| Formula | Space group | System | Method | Remark | Result |
|---|---|---|---|---|---|
| wurtzite AlN | - | chromium dopant on an aluminum site, in its lowest form at each charge | DD-r2SCAN | not checked against measurements | lowest principal elastic dipole moment at charge -1 and E_F = E_v (positive sign: defect expands the lattice) -0.1 eV; middle of the three eigenvalues of the elastic dipole P, charge state q = -1, Fermi level pinned at the VBM, P > 0 for expansion 13.8 eV; largest eigenvalue of the defect force-dipole tensor at charge -1, with the Fermi level at the valence band edge (positive when the defect expands the lattice) 13.8 eV |
| diamond-cubic Ge | Fd-3m | interstitial C, at the measured lattice, charge 0, atom: Ge with 4 Ge at 2.47 to 2.56 Å, 3.9 Å from the defect | HSE06 ΔSCF on r2SCAN geometries | such values missed their lab check; the ground state's spin is unsure; one k-point can split like atoms by about 0.3 eV | Ge 2p core-level shift (CLS) referenced to the ideal bulk crystal 0.04 eV |
| NH₂NH* on Ru(0001) at an EtCp precoverage of 1.3 nm⁻² | - | 1.59 nm² cell | optB88-vdW//rev-vdW-DF2 | the same calculation in rev-vdW-DF2 missed its lab check on clean surfaces; the clean surface's cell may differ in width | change in adsorption energy relative to the clean surface (positive = weaker binding) 0.22 eV |
| LiPt₂ | Fd-3m | r2SCAN structure | r2SCAN meta-GGA | - | Sharvin conductance per unit area through the (001) plane 0.599 ×10¹⁵ S/m²; Sharvin conductance per unit area through the (110) plane 0.598 ×10¹⁵ S/m²; Sharvin conductance per unit area through the (111) plane 0.551 ×10¹⁵ S/m² |
| OH⁻-mediated Si–N bond breaking in the Si(NHSiH₃)₂(OH)-NHSiH₃ cluster model of silicon nitride in water | - | 3 further explicit waters, etchant at 1 mol/L, associative path | r2SCAN-D4/SMD//B3LYP-D4 | this method missed its lab check; in ωB97M-V/SMD it lies below a neighboring minimum, so is no barrier from that side | relative Gibbs energy of TS3 (Si-N scission, 25 °C, separated reactants = 0) 38.5 kJ mol⁻¹ |
| an extra Cu atom in hydrogenated amorphous silicon, with 10% H | - | charge 0, mean over cells | r2SCAN meta-GGA | not checked against measurements; a learned potential made the glass; charge or spin leaves the guest in some cells; a saddle is unconfirmed | barrier to diffuse 10 Å from its lowest-energy site 1.28 eV |
| Al₃Sc(111) slab with one Hf atom substituted at the Sc site 2.6 Å below its Al/Sc-terminated surface | - | - | r2SCAN+rVV10 on rescaled rev-vdW-DF2 geometries | the same calculation in rev-vdW-DF2 missed its lab check on pure metals | reaction energy ΔE for host + Hf(s) → Hf-substituted host + Sc(s) 0.09 eV; solute segregation energy (zero at the corresponding site 4.9 Å deep, negative where this site is more stable) -0.01 eV |
| gaseous GeCl2(OH)2⁻ | - | doublet, anion of: dichlorodihydroxygermane | ωB97X-D3(BJ) | - | shortest Ge–Cl bond length (central atom to ligand) 2.292 angstrom; largest Ge–Cl separation between centre and ligand 2.495 angstrom; distance from central Ge to ligand O 1.806 angstrom; angle subtended at Ge by two Cl atoms 165 degrees; smallest Cl–Ge–O bond angle 91 degrees; widest Cl–Ge–O angle 97 degrees |
| beta-Si3N4 | P63/m | vacancy of N next to interstitial H, charge +1, spin 1/2, on the N site with 3 Si at a mean 1.73 Å, about Cs symmetry, nucleus: N with 3 Si at 1.69 to 1.74 Å, 3.16 Å from the atom with the most spin | HSE06 hybrid DFT | this charge is never the stable one | smallest-magnitude principal value of the ¹⁴N hyperfine tensor 21.3 MHz; principal component of A(¹⁴N) with the second-largest magnitude 21.5 MHz; principal ¹⁴N hyperfine coupling constant of largest magnitude 33.5 MHz; part of the ¹⁴N hyperfine constant a_iso due to core-electron spin polarization -3.56 MHz |
| tetragonal (P42/nmc) ZrO₂ with Si on 12.5% of the cation sites, the dopants occupying adjacent cation planes in turn, normal to the c axis of the polar phase | - | stress-free, Zr28Si4O64 cell | r2SCAN+rVV10 | the tetragonal cell is distorted, and is tetragonal only on average | average transverse effective charge Z*_T of Si 3.96 e; average transverse effective charge Z*_T of Zr 5.36 e; average transverse effective charge Z*_T of O -2.59 e |
| reaction AlH(N(CH3)2)2* → AlH(N(CH3)2)* + N(CH3)2* on Al/Co-terminated CoAl(110) | - | - | optB88-vdW//rev-vdW-DF2 | the same calculation in rev-vdW-DF2 missed its lab check | activation energy (E_a) relative to the adsorbed reactant state 0.74 eV; transition-state energy referenced to the vapor-phase reactant -2.54 eV |
| the aqueous cleavage of the Ti-O bond of Ti(OH)2F-OTi(OH)3 (a cluster model of TiO2) by OH⁻ | - | 3 further explicit waters, etchant at 1 mol/L, hydrolysis | ωB97M-V/C-PCM//B3LYP-D4 | this method missed its lab check; the change with temperature is unreliable; the metal has fewer neighbors than in many solids, so may react far more easily than its film; the metal may hold too few waters; ωB97M-V's barriers on metals are below measured ones; forms with a further bridge, which can be much lower, were left out | log10 of the reaction rate per bond in 1/s from the Eyring equation at 80 °C with 1 M etchant 6.8 |
| the aqueous reaction Si(CH3)(OSiH3)3 + H2SO4 → Si(CH3)(OSiH3)2(OS(O)2(OH)) + SiH3(OH) | - | undissociated molecules at 1 mol/L in pure water, no explicit solvent | ωB97M-V/C-PCM//B3LYP-D4 | checked against only a few measurements | ΔG of reaction (25 °C) 15.3 kJ mol⁻¹ |
| free pair of neutral fluorine and platinum atoms | - | lowest electronic state found, the interaction energy over the bare nuclei's repulsion | scalar-relativistic r2SCAN | not checked against measurements; lacks spin-orbit coupling, which matters here | interatomic screening function at 1.4 Å separation 0.000434; interatomic screening function at 1.5 Å separation -7.22e-05; interatomic screening function at 1.6 Å separation -0.000384 |
| monoclinic P21/c HfO₂ with 6.25% cation-site Pb doping and 3.12% of O sites vacant for charge compensation | - | stress-free, one quasi-random Hf30Pb2O62 cell | HSE06 on r2SCAN+rVV10 geometries | not checked against measurements | top of the occupied states relative to that of the polar Pca2_1 phase, anion-aligned -0.05 eV; ΔE_C relative to the polar Pca21 phase (aligned at the anions) 0.04 eV |
| free pair of neutral indium and osmium atoms | - | lowest electronic state found, head-on collision, by centre-of-mass energy | scalar-relativistic CCSD(T) | not checked against measurements; lacks spin-orbit coupling, which matters here | minimum internuclear distance at a collision energy of 10 eV 1.765 angstrom; minimum internuclear distance at a collision energy of 100 eV 1.243 angstrom |
| gas-phase dissociation RhCp(CO)(PH3) → RhCp(PH3) + CO | - | - | r2SCAN-D4//ωB97X-D3(BJ) | not checked against measurements; a ground state's spin is unsure | bond dissociation energy at 0 K 2.66 eV |
| surface step Ta(CH₃O)* + H* → Ta* + CH₃OH* over Si-terminated TaSi₂(10-12) | - | - | r2SCAN+rVV10//rev-vdW-DF2 | the same calculation in rev-vdW-DF2 missed its lab check; the saddle is only one stage's, and another may be higher; DFT didn't follow the whole path | transition-state energy relative to the separately adsorbed reactants 2.50 eV |
| gas-phase dissociation GeMe(OH)3 → Ge(OH)3 + CH3 | - | - | B2GP-PLYP-D3(BJ)//ωB97X-D3(BJ) | not checked against measurements | bond dissociation energy at 0 K 3.46 eV |
| gaseous Ir(NH2)⁻ | - | anion of: amidoiridium | ωB97M-V//ωB97X-D3(BJ) | - | spin degeneracy of the electronic ground state 2 |
| cubic SrTiO3 | Pm-3m | interstitial Al, with the pure elements as reservoirs | r2SCAN with HSE06 band edges | a lower state may be missing; not checked against measurements | midgap formation energy -1.27 eV; stable charge state q at midgap E_F 3 e |
| amorphous hydrogenated silicon carbonitride (a-SiCN:H) containing 39 at.% hydrogen (Si₃₆N₂₂C₂₈H₅₄ model) | - | reaction Si-C + H2O → Si-OH + H-C of one molecule with one Si-C bond, at one 1.85 Å bond picked as typical, with the attacked Si bonded to 1 H, 1 N and 2 C, and the leaving C to 1 H and 3 Si at angles of 106°, 110° and 116° to the bond | r2SCAN+rVV10 | the glass is a bond-switching model | ΔZPE of the pre-reaction complex (vs. free molecule + bare glass) 0.09 eV; ZPE of the transition state minus that of the free gas and the empty glass -0.05 eV; ZPE correction to ΔE_rxn (relative to the separated gas molecule and glass) 0.13 eV |
| amorphous-phase InGaZnO₄ | - | O atom (bonded to 1 In, 1 Ga and 2 Zn; to 2 In, 1 Ga and 1 Zn without the defect; 2.69 Å from the defect) at interstitial H (charge -1; as a hydroxyl; nearest metals Zn at 2.4 Å, Ga at 2.7 Å, In at 2.8 Å, In at 2.9 Å and Zn at 3.3 Å) | r2SCAN meta-GGA | such values missed their lab check; a learned potential made the glass; metals trap two of the electrons, and in HSE06 such forms are almost never as stable as charge +1; includes a lasting rearrangement of the glass | C_Q(¹⁷O) -3.04 MHz; quadrupolar asymmetry parameter η_Q 0.29 |
| gas-phase reaction IrCp(C2H4)2 + H2 → IrH(C2H4)2 + CpH | - | - | r2SCAN-D4//PBE0-D3(BJ) | not checked against measurements | heat of reaction at 298 K (ΔH, negative if exothermic) 176.6 kJ mol⁻¹ |